When a rhodium dopant on a silicon site in 3C-silicon carbide [F-43m] (3C polytype, charge -1, spin 1, about Cs symmetry, nucleus: C with 3 Si at 1.84 to 1.87 Å and 1 Rh at 2.02 Å, 2.02 Å from the atom with the most spin, the higher in isotropic coupling's size of 2 such) is calculated with DD-PBE0 on HSE06 geometries (remark: the ground state is unsure), the isotropic ¹³C hyperfine coupling a is 1.61 MHz, the axial ¹³C hyperfine coupling b (A∥ = a + 2b) is 4.64 MHz and the net spin on the atom (in its Voronoi cell) is 0.117 electrons.
We ran HSE06 on a complex of a nitrogen dopant on an oxygen site and an aluminum dopant on a zirconium site in ordered Hf₀.₅Zr₀.₅O₂ [Pc] (polar orthorhombic phase, Hf and Zr in alternate (001) planes, charge -1, spin 1/2, on the O site with 1 Hf and 2 Zr at a mean 2.11 Å, about C1 symmetry, nucleus: N with 1 Al at 1.97 Å, 1 Hf at 2.22 Å and 1 Zr at 2.25 Å, part of the defect and with the most spin) and found that its net p spin on the atom (in its PAW sphere) is 0.537 electrons.
When a complex of a missing zinc atom and a chlorine dopant on a sulfur site in zincblende zinc sulfide [F-43m] (charge -1, atom: S with 3 Zn at 2.26 to 2.27 Å, 2.2 Å from the defect) is calculated with r²SCAN ΔSCF (remark: such values missed their lab check, which had only other elements), the core-level S 2p binding-energy shift (relative to the perfect crystal) is -1.23 eV, the initial-state part of the S 2p shift (relative to the perfect crystal) is -1.29 eV and the final-state (screening) part of the S 2p shift (relative to the perfect crystal) is 0.06 eV.
We ran r²SCAN+rVV10 on MeOH adsorbed on fluorinated bixbyite Y2O3(111), with 9.3 F per nm² (molecularly adsorbed at 0.52 per nm²) (remark: one of several forms of this termination) and found that its net Bader charge on the adsorbate is 0.04 e and its vacuum level shift on adsorption is -0.42 eV.
We ran RPBE//rev-vdW-DF2 on the reaction O2* → 2 O* on Rh(111) precovered with 3.0 PF3 per nm² (1.01 nm² cell) and found that its activation barrier from the adsorbed reactant is 0.09 eV, its reverse activation barrier from the separately adsorbed products is 2.60 eV and its energy of the transition state less that on the clean surface, both relative to the gas is 0.08 eV.
When AlH2(dmap) adsorbed on Ni(111) (dmap: 1-dimethylamino-2-propoxide) is calculated with optB88-vdW//rev-vdW-DF2 (remark: the same calculation in rev-vdW-DF2 missed its lab check; some starts fell apart, so it may be short-lived), the adsorption energy (negative if bound) is -2.37 eV and the formation energy (against Al(s), CH4(g), H2O(g), NH3(g) and H2(g)) is 1.08 eV.
When a complex of a missing nitrogen atom and a lithium dopant on an aluminum site in 2H-aluminum nitride (charge -1, atom: Al with 3 N at 1.89 to 1.90 Å, 1.9 Å from the defect) is calculated with HSE06 ΔSCF on r²SCAN geometries (remark: such values missed their lab check, which had only other elements), the core-level Al 2p binding-energy shift (relative to the perfect crystal) is -0.21 eV.
We ran rev-vdW-DF2 on the reaction Ru(C2H5)Cp(CO)2* + O* → Ru(cyclo[CCHCHCHCH])(C2H5)(CO)2* + OH* on Ru(10-15) precovered with 5.9 O per nm² (cell cross-section 1.69 nm^2) (remark: this method missed its lab check on clean surfaces' barriers; the barrier may be far too high, as the path may not begin at the reactant's lowest pose; the layer rearranges into a higher form than its reference, and a lower one may exist; the search may have missed a lower arrangement of the layer; the clean surface's cell may differ in width) and found that its energy of the transition state less that on the clean surface, both relative to the gas is 2.30 eV.
We ran HSE06 ΔSCF on r²SCAN+rVV10 geometries on a surface Ti atom (bonded to 5 O, and to Cl of the adsorbate; 0.8 Å below the adsorbate-free surface's top heavy atom; one of 2 alike) beside reacted SiCl4 (split into Cl3Si (on O and Ti) and Cl (on Ti)) on TiO₂(101) (anatase, clean surface) (adsorption density 0.86 nm⁻²) (remark: its lab check passed, but had no case like this; other products may be lower; less sure for a transition metal in a compound) and found that its core-level Ti 2p3/2 binding-energy shift (relative to the substrate's own line) is -0.23 eV.
When the reaction Mo(CH2CHCHCH2)3* → Mo(CH2CHCHCH2)2(CH2CHCHCH)* + H* on Mo(110) precovered with 9.1 NH per nm² (1.75 nm² cell) is calculated with harmonic transition-state theory on rev-vdW-DF2 (remark: this method missed its lab check on clean surfaces' barriers; the layer has a lower arrangement that the search missed; the barrier may be too low, as DFT didn't follow the whole path; any barrier to entering the layer is left out; may be too fast, as any rise to the separated fragments isn't counted), the log10 of the reaction probability per collision from the gas (300 °C, if the layer doesn't block it) is 0.0.
We ran RPBE//r²SCAN+rVV10 on a neutral N atom on Ge's site in clean Ge(001)-(2×1) surface, εxx = εyy = −3.0% (periodic surface cell, 1.20 nm²) (remark: r2SCAN+rVV10 missed its lab check; includes a rearrangement of the surface; may include the trapping of the dopant's carrier) and found that its segregation energy from the ninth atomic layer to the second atomic layer (negative if favourable) is -1.29 eV and its segregation energy from the ninth atomic layer to the third atomic layer (under a dimer row) (negative if favourable) is -1.03 eV.
When a two-atom system of uncharged Tc and Re in free space (projectile: Re, target: Tc at rest, energy: lab frame, scattering: classical, potential: repulsive part, state: lowest found) is calculated with scalar-relativistic r²SCAN (remark: not checked against measurements), the nuclear stopping cross section (at 290 eV) is 614 eV Å², the nuclear stopping cross section (at 871 eV) is 1270 eV Å², the nuclear stopping cross section (at 2902 eV) is 2540 eV Å² and the nuclear stopping cross section (at 8706 eV) is 4300 eV Å².